Simulation summary

crystal	space group	case	method	remark	result
Co(tmeda)Cl2 adsorbed on Al/Co-terminated CoAl(110)	-	tmeda: tetramethylethylenediamine	rev-vdW-DF2	some starts fell apart, so it may be short-lived	zero-point energy change on adsorption 0.01 eV; net Bader charge on the adsorbate -0.68 e; work function change on adsorption (one adsorbate per 1.6 nm²) -1.37 eV; highest harmonic wavenumber of the adsorbate 3065 cm-1
dried amorphous SiO2, with strained, exposed Si and 1.4 free OH per nm²	-	reaction O-H* + HfCl4 → O-HfCl3* + HCl (first ligand exchange), 1.45 nm² cell	RPBE//r2SCAN+rVV10	r2SCAN+rVV10 missed its lab check on barriers; a higher saddle may lie on the way; a lower path may exist; one patch of a glass that a learned potential made	activation barrier (from the adsorbed state) 0.66 eV; transition-state energy (relative to the separated reactants) 0.81 eV; reverse barrier (from the adsorbed products) 0.50 eV; overall barrier (largest rise from any state to a later one, desorption included) 0.81 eV
NiSi	#62	solute Mn atoms, chemical-potential range limited by precipitation of the pure elements or by vacancies forming spontaneously, without other compounds as competing phases	optB86b-vdW on r2SCAN geometries	not checked against measurements	equilibrium activation energy of diffusion as an interstitial, from its most stable site (Ni-rich) 3.20 eV; equilibrium activation energy of diffusion as an interstitial, from its most stable site (Si-rich) 4.14 eV
(Zn, Nb)-codoped w-GaN with Zn on 25% and Nb on 12.5% of cation sites	-	zero stress, one Ga30Zn12Nb6N48 special quasirandom structure (SQS), single-domain	r2SCAN	the same calculation in r2SCAN+rVV10 missed its lab check	piezoelectric constant d33 4.7 pm/V; piezoelectric constant d31 -2.0 pm/V; piezoelectric constant d15 -2.5 pm/V; piezoelectric constant d33,f of a clamped film (along c) 3.31 pm/V
MIM structure with a monoclinic ZrO2(010) dielectric, TiN(001) electrodes and 5.5 × 10¹⁴ cm⁻² of excess O	-	Ti atom (bonded to 1 O at 1.97 Å and 5 N at 2.08 to 2.18 Å; 4.2 Å from the defect's centre; in the electrode's outer plane) at H on O's site (2.0 Å into the monoclinic ZrO2(010) from the electrode's outer plane) in a stack	r2SCAN ΔSCF	atoms' shifts narrowly missed their lab check; one small model of the interface; includes a wider rearrangement of the stack; atoms move off their sites	core-level Ti 2p binding-energy shift (relative to the same atom without the defect) -0.59 eV
Sr3Rh8B6	#69	crystal structure from r²SCAN, cell edges a, b, c in order of increasing length	HSE06 + Boltzmann transport with a constant mean free path	the same calculation in r2SCAN missed its lab check	apparent carrier density from the size of the mean Hall coefficient at 295 K 1.04 ×10²² cm⁻³; Hall mobility at 295 K per nm of mean free path 2.30 cm²/(V s)
gas-phase DEA reaction GaFBr2 + e⁻ → GaBr2 + F⁻	-	-	ωB97M-V//ωB97X-D3(BJ)	not checked against measurements	thermochemical threshold energy at 0 K 1.74 eV
gas-phase dissociative ionization e⁻ + AlMe2(CF3) → AlMe2⁺ + CF3 + 2 e⁻	-	-	B2GP-PLYP-D3(BJ)//ωB97X-D3(BJ)	not checked against measurements	thermochemical threshold energy at 0 K 9.59 eV
4H-SiC	-	iron substitutional on carbon (FeC), at the 2a Wyckoff position with 4 Si nearest neighbours, average distance 1.89 Å	r2SCAN	-	distance from the Fe atom to its nearest neighbour, Si (charge 0) 2.04 Å; displacement of the Fe atom from the lattice site (charge 0) 1.11 Å; distance from the Fe atom to its nearest neighbour, C (charge -2) 2.07 Å; displacement of the Fe atom from the lattice site (charge -2) 1.71 Å
Mo3Si(110) slab with one S atom substituted at the Mo site 1.5 Å below its Si-terminated surface	-	S moves off-site on relaxation	r2SCAN+rVV10 on rescaled rev-vdW-DF2 geometries	the same calculation in rev-vdW-DF2 missed its lab check on pure metals	substitution energy (S taken from gaseous H2S minus H2, Mo returned to solid Mo) 0.63 eV; segregation energy (from the like site 4.1 Å deep, negative if this site is favored) -1.32 eV
Ir	#225	A-type step on the (111) surface, vicinal (112), 6.3 Å terraces, step height 1 ML, no reconstruction, Ir site with CN = 7 for r_cut = 3.25 Å	PBEsol	-	outward displacement from the bulk site (normal to the vicinal surface) -0.16 Å; mean change in its bond lengths from the bulk -2.3 %; centre of its occupied d states (relative to the Fermi level) -2.85 eV
an O vacancy near the interface of amorphous HfO2 on amorphous InGaZn4O7	-	2.9 Å into the amorphous InGaZn4O7 from interface 2, at a site bonded to 1 Ga + 3 Zn	r2SCAN	one site in one model; shallow levels aren't counted; a lower structure may be missing	stable charge across the gap of amorphous InGaZn4O7 2 e